1. Zr₂O in P-3m1, trigonal: r²SCAN elastic constant C13 115.5 GPa, elastic constant C33 289.7 GPa, elastic constant C44 98.55 GPa, Poisson's ratio (Hill average) 0.264, longitudinal speed of sound in a polycrystal 6.635 km/s, transverse speed of sound in a polycrystal 3.756 km/s
2. Ta₄VMn₅ in P4/mmm, tetragonal: GGA-PBEsol density of states within about 0.2 eV of the Fermi level 0.307 states/eV per atom, shear modulus (Hill average) 113.1 GPa, Young's modulus (Hill average) 296.1 GPa, elastic constant C11 495.4 GPa, elastic constant C12 137.5 GPa, elastic constant C13 139.9 GPa
3. FrRb₂TaTe₄ in P-42c, tetragonal, P222 configuration, 33% heteroatomic pairs: HSE density 4.786 g/cm³, mean distance to the nearest neighbour 3.027 Å, lattice constant a 9.193 Å, lattice constant c 8.911 Å
4. ordered Sc₄.₅Al₁.₅N in P-3m1, trigonal: r²SCAN energy of formation -0.92 eV per atom
5. CuIrI₆ in C2/m, monoclinic: DFT-LDA density of states within about 0.2 eV of the Fermi level 0.834 states/eV per atom
6. NbMoSe₄ in R3m, rhombohedral, at p = 4 GPa: r2SCAN+D3(BJ) lattice constant a 3.341 Å, lattice constant c 73.12 Å, density 7.114 g/cm³, mean distance to the nearest neighbour 2.542 Å, shortest distance from Se to its first shell of neighbours 2.522 Å, longest distance from Se to its first shell of neighbours 2.565 Å
7. ordered PbZnSe₀.₅Te₁.₅ in P-4m2, tetragonal, at p = 3 GPa: MS2 theoretical band gap 0.00 eV
8. NiAs-type PtBi in P63/mmc: PET-OMat-S (machine-learned potential) energy of formation -0.26 eV per atom
9. CaSn₂Te₃ in P-3m1, trigonal: DFT-LDA mean electron mass 0.15 electron masses
10. NbTiIr₆ in P-6m2, hexagonal: LAK volume 15.0 Å³ per atom
11. L12 TaCo3 in Pm-3m, +2.25% shear strain between [001] and [110]: r²SCAN mean distance to the nearest neighbour 2.527 Å, shortest distance from Ta to its first shell of neighbours 2.527 Å, longest distance from Ta to its first shell of neighbours 2.568 Å
12. CoPtAgAl3 in I4/mmm: PET-OMat-S (machine-learned potential) energy of formation -0.52 eV per atom